Crystal & Symmetry & Case & Method & Remark & Substitution energy [eV] \\
\hline
ordered In₀.₆Al₀.₄As & #160 & lead incorporated on the indium sublattice (Pb_In) (site 2 of 3), 1 in 12 & PBEsol & - & 1.29 \\
GeSi₂ & #156 & boron incorporated on the silicon sublattice (B_Si) (next to 4 Si), 1 in 36 & PBEsol & doubtful & 0.65 \\
WSSe & #156 & phosphorus incorporated on the sulfur sublattice (P_S) (site 3 of 4), 1 in 12 & PET-OMat-S+D3(BJ) (machine-learned potential) & - & 1.44 \\
HfZrVN₃ & #156 & tungsten incorporated on the zirconium sublattice (W_Zr), 1 in 4 & PET-OMat-S (machine-learned potential) & - & 3.57 \\
ThWB₄ & #65 & iron incorporated on the tungsten sublattice (Fe_W), 1 in 4 & PBEsol & - & 0.54 \\
Al₂InGa₃Sb₆ & #157 & cadmium incorporated on the gallium sublattice (Cd_Ga), 1 in 9 & PBE & doubtful: it includes the strain energy of another functional's geometry & 0.53 \\
YSc₂N₃ & #12 & gallium incorporated on the scandium sublattice (Ga_Sc), 1 in 10 & PBEsol & - & 4.40 \\
WMo₂ & #12 & manganese incorporated on the molybdenum sublattice (Mn_Mo) (next to 4 Mo and 4 W), 1 in 24 & PBEsol & - & 0.62 \\
ordered Ge₀.₃Si₀.₇ & #8 & aluminum incorporated on the germanium sublattice (Al_Ge) (site 2 of 2), 1 in 9 & SevenNet-l3i5 (machine-learned potential) & - & 0.24 \\
ordered Cd₀.₂Zn₀.₈S₀.₂Se₀.₈ & #8 & gallium incorporated on the zinc sublattice (Ga_Zn) (site 1 of 4), 1 in 12 & PBEsol & - & 1.09 \\
GeSc₂Te₄ & #119 & aluminum incorporated on the germanium sublattice (Al_Ge), 1 in 5 & PET-OMat-S (machine-learned potential) & - & -0.19 \\
TiNiSn & I-4m2 & Cu substituting for Ni, under +0.75% of biaxial strain in the (001) plane, 1 in 8 & vdW-DF2 & doubtful: it includes the strain energy of another functional's geometry & 1.27 \\
VTaNbC₃ & #156 & zirconium incorporated on the niobium sublattice (Zr_Nb), 1 in 4 & revTPSS & doubtful: it includes the strain energy of another functional's geometry & -0.67 \\
ordered W₀.₅Mo₀.₅S₁.₅Se₀.₅ & #156 & chromium incorporated on the tungsten sublattice (Cr_W), 1 in 4 & PET-OMat-S (machine-learned potential) & doubtful: it includes the strain energy of another functional's geometry & 0.65 \\
cubic Laves phase ZrMo₂ & - & hafnium incorporated on the zirconium sublattice (Hf_Zr), 1 in 8 & PBEsol & - & -0.10 \\
ordered In₀.₆Al₀.₄N & #160 & titanium incorporated on the indium sublattice (Ti_In) (site 2 of 3), 1 in 12 & r2SCAN+rVV10 & doubtful & -2.60 \\
B3 ZnO & - & aluminum incorporated on the zinc sublattice (Al_Zn), 1 in 16 & LDA & doubtful: it includes the strain energy of another functional's geometry & -2.93 \\
KNaSe & #216 & arsenic incorporated on the selenium sublattice (As_Se), 1 in 8 & r2SCAN+D3(BJ) & - & 3.23 \\
MoSeTe & #187 & chromium incorporated on the molybdenum sublattice (Cr_Mo) (next to 6 Se), 1 in 8 & rev-vdW-DF2 & doubtful & 0.88 \\
ordered In₀.₇₅Ga₀.₂₅N & #156 & oxygen incorporated on the nitrogen sublattice (O_N) (site 4 of 4), 1 in 16 & LDA & doubtful: it includes the strain energy of another functional's geometry & -2.32 \\
Co9S8 & I4/mmm & Cu substituting for Co (6-fold site), 1 in 18 & LDA & doubtful: it includes the strain energy of another functional's geometry & 1.58 \\
Ga₄ScAlN₆ & #8 & phosphorus incorporated on the nitrogen sublattice (P_N) (site 2 of 6), 1 in 18 & MACE-MPA-0 (machine-learned potential) & - & 3.64 \\
ordered Mg₀.₄Zn₀.₆O & #160 & nitrogen incorporated on the oxygen sublattice (N_O) (site 2 of 5), 1 in 15 & PBE & - & 4.84 \\
orthorhombic La₂Ti₂O₇ & #36 & iron incorporated on the titanium sublattice (Fe_Ti) (site 2 of 2), 1 in 8 & PBEsol & - & 6.18 \\